Simulation summary

GGA-PBEsol predicts that CdBe2Mg3Te6 (Cm, #8) has a polycrystalline longitudinal sound velocity of 3.768 km/s, a polycrystalline transverse sound velocity of 1.913 km/s and a Debye temperature derived from elastic moduli of 207.1 K.
PET-OMat-S (machine-learned potential) gives GaCo7 (Fm-3m, #225) a polycrystalline longitudinal sound velocity of 5.459 km/s, a polycrystalline transverse sound velocity of 2.885 km/s and a Debye temperature derived from elastic moduli of 429.2 K.
GGA-PBEsol gives Cu4V (C2/m, #12) (remark: not the ground state) a polycrystalline longitudinal sound velocity of 5.350 km/s, a polycrystalline transverse sound velocity of 2.651 km/s and a Debye temperature derived from elastic moduli of 389.3 K.
GGA-PBEsol gives RhRu2YB2 (Cmmm, #65) a polycrystalline longitudinal sound velocity of 6.642 km/s, a polycrystalline transverse sound velocity of 3.638 km/s and a Debye temperature derived from elastic moduli of 515.7 K.
GGA-PBEsol predicts that VWGeSi3 (Cm, #8) has a polycrystalline longitudinal sound velocity of 7.120 km/s, a polycrystalline transverse sound velocity of 4.452 km/s and a Debye temperature derived from elastic moduli of 615.2 K.
r²SCAN gives InAl2As3 (Pmn21) a polycrystalline longitudinal sound velocity of 5.241 km/s, a polycrystalline transverse sound velocity of 2.972 km/s and a Debye temperature derived from elastic moduli of 338.4 K.
PET-OMAD-S (machine-learned potential) predicts that Ga4InAs3NSb (Cm, #8) has a polycrystalline longitudinal sound velocity of 4.510 km/s, a polycrystalline transverse sound velocity of 2.501 km/s and a Debye temperature derived from elastic moduli of 296.1 K.
GGA-PBEsol gives In4Y3LaO12 (Pm, #6) a polycrystalline longitudinal sound velocity of 5.878 km/s, a polycrystalline transverse sound velocity of 2.898 km/s and a Debye temperature derived from elastic moduli of 410.9 K.
MACE-MPA-0 (machine-learned potential) gives MnVRb2F6 (Fm-3m, #225) a polycrystalline longitudinal sound velocity of 4.912 km/s, a polycrystalline transverse sound velocity of 2.826 km/s and a Debye temperature derived from elastic moduli of 371.8 K.
HISS predicts that Cd3ZnBe2Te6 (P1, #1) has a polycrystalline longitudinal sound velocity of 3.810 km/s, a polycrystalline transverse sound velocity of 2.071 km/s and a Debye temperature derived from elastic moduli of 224.0 K.
GGA-PBEsol gives Y3MgO (Pmmm, #47) a polycrystalline longitudinal sound velocity of 4.963 km/s, a polycrystalline transverse sound velocity of 2.862 km/s and a Debye temperature derived from elastic moduli of 335.5 K.
GGA-PBEsol gives ZnCuNb (Cmcm, #63) a polycrystalline longitudinal sound velocity of 5.438 km/s, a polycrystalline transverse sound velocity of 2.741 km/s and a Debye temperature derived from elastic moduli of 377.8 K.
PBEsol+D3(BJ)+SOC gives Al2GaInP2Sb2 (P2, #3) a polycrystalline longitudinal sound velocity of 4.933 km/s, a polycrystalline transverse sound velocity of 2.677 km/s and a Debye temperature derived from elastic moduli of 304.8 K.
rigid-ion Morse (force field) gives Ca2SiGeO6 (Fm-3m, #225) a polycrystalline longitudinal sound velocity of 9.099 km/s, a polycrystalline transverse sound velocity of 5.020 km/s and a Debye temperature derived from elastic moduli of 771.0 K.
GGA-PBEsol gives Zn3La2Ge (Pmm2, #25) a polycrystalline longitudinal sound velocity of 4.140 km/s, a polycrystalline transverse sound velocity of 2.293 km/s and a Debye temperature derived from elastic moduli of 269.3 K.
GGA-PBEsol gives Fe2Ni3Co (P2/m, #10) a polycrystalline longitudinal sound velocity of 6.376 km/s, a polycrystalline transverse sound velocity of 3.467 km/s and a Debye temperature derived from elastic moduli of 523.2 K.
GGA-PBEsol predicts that ordered InSb0.25P0.75 (P-43m, #215) has a polycrystalline longitudinal sound velocity of 4.307 km/s, a polycrystalline transverse sound velocity of 2.304 km/s and a Debye temperature derived from elastic moduli of 253.7 K.
GGA-PBEsol gives Pd2NiTi3Ge3 (Amm2, #38) a polycrystalline longitudinal sound velocity of 5.842 km/s, a polycrystalline transverse sound velocity of 3.089 km/s and a Debye temperature derived from elastic moduli of 420.2 K.
GGA-PBEsol predicts that Cu2Au2Ag (C2/m, #12) has a polycrystalline longitudinal sound velocity of 3.759 km/s, a polycrystalline transverse sound velocity of 1.494 km/s and a Debye temperature derived from elastic moduli of 205.3 K.
GGA-PBEsol gives ZnInGaTe2Se2 (C2) a polycrystalline longitudinal sound velocity of 3.267 km/s, a polycrystalline transverse sound velocity of 1.831 km/s and a Debye temperature derived from elastic moduli of 199.5 K.
r²SCAN predicts that Sn3Pt4Ti4Si (P-43m, #215) has a polycrystalline longitudinal sound velocity of 4.996 km/s, a polycrystalline transverse sound velocity of 2.594 km/s and a Debye temperature derived from elastic moduli of 323.7 K.
r²SCAN gives ordered AlAs0.5Sb0.5 (Pmm2, #25) a polycrystalline longitudinal sound velocity of 5.358 km/s, a polycrystalline transverse sound velocity of 3.078 km/s and a Debye temperature derived from elastic moduli of 343.4 K.
SevenNet-l3i5 (machine-learned potential) predicts that TiZr3O (Pm-3m, #221) has a polycrystalline longitudinal sound velocity of 5.330 km/s, a polycrystalline transverse sound velocity of 2.158 km/s and a Debye temperature derived from elastic moduli of 277.3 K.
SevenNet-0 (machine-learned potential) gives InNb6Ta (Pm-3, #200) a polycrystalline longitudinal sound velocity of 4.949 km/s, a polycrystalline transverse sound velocity of 2.336 km/s and a Debye temperature derived from elastic moduli of 292.5 K.